defect chalcopyrite CdAl2Te4 by DFT (PBEsol) → energy of formation -0.40 eV/atom
ordered W0.5Mo0.5STe [Cm, No. 8], atomically thin sheet, layer number N = 1 by DFT (LDA) → electron affinity 4.08 eV
2H-molybdenum ditelluride, atomically thin sheet, number of layers: 2 by rev-vdW-DF2 → mean distance to the nearest neighbour 2.732 Å, height between the outermost atoms 10.71 Å, mean spacing of the layers 7.085 Å
GaN (gallium nitride), neutral Ga-site vacancy (V(Ga)), 36-atom cell, N-rich growth conditions by DFT (PBE) (remark: doubtful: it includes the strain energy of another functional's geometry) → defect formation energy 6.68 eV
ordered Na2Se0.25S0.75 [Pm-3m, No. 221] by WC → mean electron mass 0.27 m_e
MnCuZn2 [P4/mmm, No. 123] by DFT (LDA) → net moment 0.66 μB/atom
Cs2PbSnBr3Cl3 [Cmmm] by DFT (PBE) → energy of formation -1.46 eV/atom
YTeF(11-20) slab [R-3m, No. 166], 4.1 Å thick film by DFT (PBEsol) → surface energy 0.38 J/m2